At the rev-vdW-DF2 level, Rb2CaZnF6 [#225] shows a reciprocal of the direction-averaged inverse hole effective mass of 2.048 m₀.